Simulation summary

[r2SCAN] Sc4Mg3Zr (space group P4/mmm): ε″ (interband, 0.5 eV) = 67, ε″ (interband, 0.75 eV) = 47, ε″ (interband, 1 eV) = 37, ε″ (interband, 1.25 eV) = 25, ε″ (interband, 1.5 eV) = 20, ε″ (interband, 2 eV) = 14
[r2SCAN] Ti2CoRh (space group P4/mmm): ε″ (interband, 3 eV) = 23, ε″ (interband, 5 eV) = 12
[r2SCAN] Ba3Ag2Zn9 (space group Immm): ε″ (interband, 0.5 eV) = 87, ε″ (interband, 0.75 eV) = 46, ε″ (interband, 1 eV) = 28, ε″ (interband, 1.25 eV) = 23, ε″ (interband, 1.5 eV) = 18, ε″ (interband, 2 eV) = 14
[r2SCAN] Ca2MgAu2In3 (space group Cm): ε″ (interband, 3 eV) = 14, ε″ (interband, 5 eV) = 3.7
[r2SCAN] V3AlH3 (space group Pm-3n): ε″ (interband, 3 eV) = 15, ε″ (interband, 5 eV) = 5.0
[r²SCAN+rVV10] SrLa2MgN (space group P4/mmm): ε″ (interband, 0.5 eV) = 51, ε″ (interband, 0.75 eV) = 36, ε″ (interband, 1 eV) = 13, ε″ (interband, 1.25 eV) = 8.5, ε″ (interband, 1.5 eV) = 16, ε″ (interband, 2 eV) = 13
[r2SCAN] Ba6AuZn5 (space group Cmmm): ε″ (interband, 3 eV) = 3.4, ε″ (interband, 5 eV) = 3.4
[r2SCAN] Pt3Au5 (space group Cmmm): ε″ (interband, 0.5 eV) = 47, ε″ (interband, 0.75 eV) = 33, ε″ (interband, 1 eV) = 27, ε″ (interband, 1.25 eV) = 24, ε″ (interband, 1.5 eV) = 21, ε″ (interband, 2 eV) = 17
[r2SCAN] Ni2AuAl (space group P4/mmm): ε″ (interband, 0.5 eV) = 72, ε″ (interband, 0.75 eV) = 52, ε″ (interband, 1 eV) = 38, ε″ (interband, 1.25 eV) = 29, ε″ (interband, 1.5 eV) = 21, ε″ (interband, 2 eV) = 14
[r2SCAN] SrIr2Al3 (space group Cmcm): ε″ (interband, 3 eV) = 6.5, ε″ (interband, 5 eV) = 8.5
[r2SCAN] Ba2AgIn (space group P21/m): ε″ (interband, 3 eV) = 7.6, ε″ (interband, 5 eV) = 3.0
[r2SCAN] La2Ir3Ge (space group R-3m): ε″ (interband, 3 eV) = 15, ε″ (interband, 5 eV) = 9.7
[r2SCAN] TaNb2VN (space group P4/mmm): ε″ (interband, 3 eV) = 17, ε″ (interband, 5 eV) = 11
[r2SCAN] CaYAl (space group P63/mmc): ε″ (interband, 0.5 eV) = 25, ε″ (interband, 0.75 eV) = 28, ε″ (interband, 1 eV) = 34, ε″ (interband, 1.25 eV) = 45, ε″ (interband, 1.5 eV) = 26, ε″ (interband, 2 eV) = 16
[r²SCAN+rVV10] Sr2YbS3 (space group P-3m1): ε″ (interband, 0.5 eV) = 6.4, ε″ (interband, 0.75 eV) = 3.7, ε″ (interband, 1 eV) = 2.3, ε″ (interband, 1.25 eV) = 1.8, ε″ (interband, 1.5 eV) = 1.5, ε″ (interband, 2 eV) = 1.3
[r2SCAN] K2NiF4-type Ba2RuO4: ε″ (interband, 3 eV) = 2.5, ε″ (interband, 5 eV) = 2.5
[r2SCAN] YSc3 (space group Imm2): ε″ (interband, 0.5 eV) = 28, ε″ (interband, 0.75 eV) = 29, ε″ (interband, 1 eV) = 26, ε″ (interband, 1.25 eV) = 25, ε″ (interband, 1.5 eV) = 21, ε″ (interband, 2 eV) = 20
[r2SCAN] Y2Si (space group Cmcm): ε″ (interband, 0.5 eV) = 31, ε″ (interband, 0.75 eV) = 30, ε″ (interband, 1 eV) = 27, ε″ (interband, 1.25 eV) = 28, ε″ (interband, 1.5 eV) = 17, ε″ (interband, 2 eV) = 20
[r2SCAN] La5Ir2AuIn2 (space group P4/mbm): ε″ (interband, 0.5 eV) = 91, ε″ (interband, 0.75 eV) = 51, ε″ (interband, 1 eV) = 40, ε″ (interband, 1.25 eV) = 28, ε″ (interband, 1.5 eV) = 26, ε″ (interband, 2 eV) = 16
[r2SCAN] Ir7Al (space group Fm-3m): ε″ (interband, 0.5 eV) = 111, ε″ (interband, 0.75 eV) = 80, ε″ (interband, 1 eV) = 46, ε″ (interband, 1.25 eV) = 44, ε″ (interband, 1.5 eV) = 36, ε″ (interband, 2 eV) = 31
[r2SCAN] DyPtP (space group P-6m2): ε″ (interband, 3 eV) = 8.4, ε″ (interband, 5 eV) = 11
[r2SCAN] LaNi2Si (space group P63/mmc): ε″ (interband, 3 eV) = 11, ε″ (interband, 5 eV) = 7.4
[r2SCAN] TiNbFe2 (space group P4/mmm): ε″ (interband, 3 eV) = 22, ε″ (interband, 5 eV) = 12
[r2SCAN] ScFeNiP2 (space group I-4m2): ε″ (interband, 0.5 eV) = 29, ε″ (interband, 0.75 eV) = 26, ε″ (interband, 1 eV) = 25, ε″ (interband, 1.25 eV) = 26, ε″ (interband, 1.5 eV) = 22, ε″ (interband, 2 eV) = 16
[r²SCAN+rVV10] LaY3Te4 (space group Cmmm): ε″ (interband, 0.5 eV) = 5.8, ε″ (interband, 0.75 eV) = 2.8, ε″ (interband, 1 eV) = 2.2, ε″ (interband, 1.25 eV) = 2.3, ε″ (interband, 1.5 eV) = 2.6, ε″ (interband, 2 eV) = 3.0
[r2SCAN] Gd3GaO (space group Pm-3m): ε″ (interband, 0.5 eV) = 37, ε″ (interband, 0.75 eV) = 31, ε″ (interband, 1 eV) = 25, ε″ (interband, 1.25 eV) = 25, ε″ (interband, 1.5 eV) = 30, ε″ (interband, 2 eV) = 22
[r2SCAN] Er2Au (space group Pnma): ε″ (interband, 0.5 eV) = 44, ε″ (interband, 0.75 eV) = 28, ε″ (interband, 1 eV) = 23, ε″ (interband, 1.25 eV) = 25, ε″ (interband, 1.5 eV) = 21, ε″ (interband, 2 eV) = 19
[r²SCAN+rVV10] Ba4BiOTe (space group Cmcm): ε″ (interband, 0.5 eV) = 7.9, ε″ (interband, 0.75 eV) = 8.5, ε″ (interband, 1 eV) = 4.2, ε″ (interband, 1.25 eV) = 1.4, ε″ (interband, 1.5 eV) = 0.92, ε″ (interband, 2 eV) = 2.9
[r2SCAN] Mg2HfPd2 (space group Cmmm): ε″ (interband, 3 eV) = 9.3, ε″ (interband, 5 eV) = 6.2
[r2SCAN] BaNi2In2 (space group P4/nmm): ε″ (interband, 3 eV) = 7.7, ε″ (interband, 5 eV) = 4.7
[r2SCAN] CuAu3Ge (space group P21/m): ε″ (interband, 3 eV) = 13, ε″ (interband, 5 eV) = 5.8
[r2SCAN] Zr6Si2P (space group P-62m): ε″ (interband, 3 eV) = 14, ε″ (interband, 5 eV) = 9.4